Simulation summary

According to r2SCAN+rVV10, a single W adatom on Cu(100) with Pd in a quarter of its top layer (remark: this method missed its lab check on metal adatoms; functionals disagree on its spin; the added element's arrangement is assumed) has an adsorption energy referenced to the isolated gas-phase atom (negative if bound) of -3.645 eV.
According to r2SCAN ΔSCF on r2SCAN+rVV10 geometries, an N atom (bonded to 2 C and Hf) of intact adsorbed HfCp(NMe2)3 on non-crystalline HfO₂ carrying 6.7 fluorine atoms per nm² of surface (surface concentration Γ = 0.84 nm⁻²) (remark: not checked against measurements; one small patch, and a learned potential made the glass; the surface is metastable, as it has a lower form) has a nitrogen 1s core-electron binding-energy shift relative to N bonded to 2 C and Hf in gaseous HfCp(NMe2)3, averaged over 3 such atoms of 0.81 eV, an initial-state component of the N 1s core-level shift (CLS) with respect to N bonded to 2 C and Hf in the free HfCp(NMe2)3 molecule, averaged over the 3 such atoms of 1.84 eV and a screening part of the nitrogen 1s chemical shift, ref. N bound to 2 C and Hf in gaseous (C5H5)Hf(NMe2)3, averaged over 3 such atoms of -1.03 eV.
According to HSE06, substitutional Zn on the Y site (Zn_Y) in bixbyite Y₂O₃ (yttrium site having 6 oxygen neighbours, mean distance 2.28 Å, excess of spin-up over spin-down worth 1 μB at charge -2 and 0 μB at charge -3) (remark: it has rearranged away from the named sites; one charge is never the lowest (negative U); the host also self-traps holes; such values missed their lab check) has a 0 K emission peak width (FWHM) for capture of a VBM hole by the -3 charge state of 0.52 eV.
At the r2SCAN on HSE06 geometries level, a Ga–F defect pair (Ga_Si–Fᵢ) in 4H-SiC (S = 1/2 defect in 4H, Q = -1, occupying Si_h, ~C1 symmetry) (remark: this charge is never the stable one) shows a sum of C atomic spin populations of 0.86 electrons, a sum of F atomic spin populations of 0.06 electrons, a sum of Ga atomic spin populations of 0.04 electrons and a sum of Si atomic spin populations of 0.04 electrons.
According to PBEsol on r2SCAN geometries, vacancy-mediated K diffusion in hexagonal MoP (P6̄m2) (substitutional on the Mo site, paired with V_Mo) (remark: the same calculation in r2SCAN missed its lab check; a structure wasn't relaxed in its final electronic state; an upper bound) has an activation energy for diffusion with a frozen-in vacancy concentration of 3.66 eV.
At the r2SCAN ΔSCF level, an O atom (of a hydroxyl; neighbours Zn at 1.99 Å (which has 4 O), Zn at 2.03 Å (4 O), Zn at 2.12 Å (6 O); H at 0.986 Å; 0.99 Å from the defect) at interstitial H (charge +1; as a hydroxyl; nearest metals Zn at 2.3 Å, Zn at 2.4 Å, In at 2.5 Å, Zn at 2.5 Å and Zn at 2.6 Å) in a-InZnO (In:Zn = 1:2) (remark: a learned potential made the glass; without the cell's charged background, about 0.2 eV higher per unit of positive charge) shows an O 1s core-level shift (CLS) from the mean O binding energy in the pristine film of 1.34 eV.
At the r2SCAN with HSE06 band edges + a hydrogenic model with r2SCAN's band mass level, Te on P's site in zinc-blende BP (F-43m) (in the growth that favours it most, with chemical potentials relative to the elements of 0 eV for Te and -0.7 eV for P) (remark: not checked against measurements) shows a formation energy at the VBM for charge state 0 of 3.53 eV.
According to PBEsol ΔSCF on r2SCAN+rVV10 geometries, a C atom (in C5H13AlO; bonded to 3 H and C; one of 2 alike) of reacted AlMe2(OiPr) (turned into C5H14AlO2 (with OH from the slab, on Si)) on Si0.5Ge0.5(100), with OH on each dimer's Si and H on its Ge, on alternate sides of the row (coverage 0.82 per nm²) (remark: its lab check passed, but had no case like this; one random arrangement of the alloy; other products may be lower) has an EB(C 1s) (adsorbate-free surface E_vac = 0, calibrated to one experimental line) of 288.89 eV.
At the r2SCAN with semicore states level, a Ga atom (bonded to 4 O at 1.82 to 1.94 Å) in amorphous multicomponent oxide with In, Ga and Zn cations in a mole ratio of 1:4:1 (pristine, quenched model 8) (remark: such values missed their lab check; a learned potential made the glass) shows a NQCC C_Q for Ga-71 of 23.0 MHz.
At the r²SCAN level, nitrogen vacancy near the interface of (0001)-oriented GaN with HfO₂ (4.1 Å into the GaN from interface 1, the Ga face, (0001), of GaN against HfO2, total charge +2, reaction: H in the N vacancy → the vacancy + H on a nearby anion) (remark: one path at one site in one model; not checked against measurements) shows an energy barrier from the initial state to the transition state of 2.29 eV, a reverse reaction barrier of 1.19 eV and a ΔE_rxn of 1.10 eV.
According to rev-vdW-DF2, the band of the C-H stretch of CH bonded to two C and Ru (the lower in wavenumber of 2 such; 3 modes per cell) at the reacting site after the step Ru(chd)(CO)3 → Ru(chd)(CO)2* + CO (chd = 1,3-cyclohexadiene) on α-cristobalite SiO₂(101) slab bearing 4.9 single silanols (≡Si-OH) per square nanometer of surface (cell area 1.6 nm²) (remark: the product may have lower forms) has a mean internuclear distance r of the bonds taking part in the stretch of 1.096 Å.
At the ωB97M-V/SMD//B3LYP-D4 level, NH₂O⁻ attack on a GeH(SiH₃)(OH)-SiH₃ cluster representing SiGe with Ge–Si bond rupture in aqueous medium (explicit solvation by 3 extra waters, 1 molar etchant, direct channel, not via an adduct) (remark: this method missed its lab check; ωB97M-V's barriers for Ge and SiGe are far above those from measured etch rates) shows a gas-phase electronic energy term in the Gibbs free energy barrier ΔG‡ at 25 °C of -19.6 kJ mol⁻¹, a continuum solvation contribution to ΔG‡ at 25 °C of 55.9 kJ mol⁻¹, a ZPE correction to the activation free energy at 25 °C of -5.5 kJ mol⁻¹, a ΔH‡_thermal (25 °C, excl. ZPE) of 1.5 kJ mol⁻¹ and a −TΔS‡ at 25 °C of 49.7 kJ mol⁻¹.
At the rev-vdW-DF2 level, a 4-atom magnesium cluster supported on β-Si₃N₄(101̄0) bearing 4.5 NH₂ and 4.5 NH per square nanometre (best structure from the search, no reaction with the substrate) (remark: the same calculation in r2SCAN+rVV10 missed its lab check; may include a change of the surface itself; a cluster changed between flat and heaped in this method; the flat form isn't level) shows an Eb = [n E_adatom/slab − E_cluster/slab − (n − 1) E_slab]/n of 0.37 eV, a dissociation energy for loss of one atom as an isolated adatom of 0.69 eV, a formation energy per atom relative to the bulk metal of 0.73 eV, an E_bind per atom, free-atom reference (positive = stable) of 0.64 eV and an energy to split into supported clusters of 2 and 2 atoms of 1.13 eV.
According to r²SCAN, a vacancy on the Si site near the SiO₂-on-4H-SiC(11̄00) interface (1.1 Å into the 4H-SiC from interface 2, at a site bonded to 3 C + 1 O, Fermi level at the VBM of 4H-SiC, against Si) (remark: one site in one model; includes a wider rearrangement of the stack; its rebonding leaves an atom further out short of a bond; a broken-symmetry spin state; not checked against measurements) has a ΔHf (q = -1) of 9.33 eV and a ΔHf (q = -2) of 11.24 eV.
At the RPBE//rev-vdW-DF2 level, the reaction Si2H6* → SiH3SiH2* + H* on Co/Si-terminated CoSi(100) precovered with 13.7 Si per nm² (1.17 nm² cell) (remark: the reactant is unbound in this method, so this means little) shows an activation energy (Ea) relative to the adsorbed reactant state of 0.56 eV.
At the rev-vdW-DF2 level, CH₃O on Rh(111) with 1.3 hfac nm⁻² preadsorbed (1.57 nm² cell, hfac: hexafluoroacetylacetonate) shows a net atoms-in-molecules (AIM) charge of the adsorbate of -0.36 e, a work function shift upon adsorption of -0.28 eV and a harmonic ν_max of the adsorbate of 3038 cm⁻¹.
According to PBEsol on rescaled r2SCAN geometries, (101̄0) cleavage with C occupying interstitial sites on the fracture plane in hexagonal TaN (P6̄m2) (WC structure type, 2.95 C/nm² = 1 per 4 primitive 2D cells, no net cell charge, interplanar spacing at the cut 1.70 Å, terminations N and Ta on the two faces) (remark: not checked against measurements; may be of another magnetic state) has a rigid ΔW_sep per C atom (doped minus pure crystal) of -2.67 eV, a σ_max of the rigid traction–separation curve (estimated at the r²SCAN peak position) of 59.9 GPa and a relative shift of the maximum traction from the pure-crystal value, estimated at the opening of maximum traction in r2SCAN of -4.9 %.
At the r²SCAN level, vacancy-compensated Si-doped zinc-blende ZnO (Si on 2.08% and vacancies on 2.08% of cation sites) (zero stress, one Zn₄₆SiO₄₈ special quasirandom structure (SQS)) (remark: not checked against measurements) shows a ΔE relative to wurtzite of 19.9 meV per formula unit.
At the r2SCAN+rVV10 level, the etch step NF3(g) → 3 F (each on 1 Al) + N (on 1 Al and 1 N), with the surface's Al-N formed, and Al-N, Al-N and Al-N parted (NF3 breaking its N-F bond) on pristine AlN(101̄0) (0.93 nm² surface cell) (remark: crowded by its periodic images; charges from the smooth valence density) shows a Σq_Bader (gas-derived atoms, products adsorbed) of -2.91 e.
According to ωB97M-V//r2SCAN+rVV10, the reaction Ca* + 2 F* + 2 CH3OH(g) → Ca vacancy + Ca(OCH3)2(g) + 2 HF(g) at a top Ca atom (originally bonded to 7 F) on (111) facet of CaF₂ (1.52 nm² surface cell) (remark: r2SCAN+rVV10 missed its lab check on which materials etch) has an overall reaction energy per removed atom of 7.97 eV.
At the HSE06 on r2SCAN geometries level, the nearest metal to an H on metal at an O vacancy holding one H (charge +1) in amorphous In-Ga-Zn oxide (In:Ga:Zn = 5:1:6) (remark: such values missed their lab check; a learned potential made the glass) shows an absolute ⁷¹Ga C_Q (mean of 6 sites where that metal is Ga) of 17.0 MHz, a smallest absolute ⁷¹Ga NQCC (C_Q) across 6 sites where that atom is Ga of 13.9 MHz, a largest magnitude of the ⁷¹Ga quadrupole coupling constant C_Q over 6 sites where the metal is Ga of 20.8 MHz and a 1σ scatter in the magnitude of C_Q(⁷¹Ga) over 6 sites occupied by Ga of 2.6 MHz.
According to HSE06, an O vacancy with one H 3.0 Å away (charge 0; as H on metal; the missing O was bonded to 2 In, 1 Ga and 1 Zn; the metals nearest to the vacant site are In at 2.0 Å, In at 2.1 Å, In at 2.5 Å, Zn at 2.6 Å and Ga at 3.2 Å) in amorphous In-Ga-Zn oxide (In:Ga:Zn = 3:1:1) (remark: not checked against measurements; a learned potential made the glass; a separate and much higher structure than the next lower charge's) has an energy relative to the average of the states with one more and one fewer electron (positive means this form is never stable) of 1.89 eV.
According to LAK on r2SCAN geometries, a Ga atom (bonded to 4 O; 3.24 Å from the defect) at an O vacancy holding one H (charge +1; as H on metal; the missing O was bonded to 1 Ga and 2 Zn; nearest metals Ga at 1.9 Å, Zn at 1.9 Å, Zn at 2.5 Å, Ga at 3.3 Å and Zn at 3.4 Å) in amorphous In-Ga-Zn oxide (In:Ga:Zn = 1:1:2) (remark: such values missed their lab check; a learned potential made the glass) has a NQCC C_Q for Ga-71 of -4.7 MHz.
At the r2SCAN with semicore states level, an O atom (bonded to 3 In and 1 Zn at 2.03 to 2.22 Å) in amorphous In-Ga-Zn oxide (In:Ga:Zn = 5:1:3) (defect-free, quenched sample 6) (remark: such values missed their lab check; a learned potential made the glass) shows a NQCC C_Q for ¹⁷O of -1.33 MHz.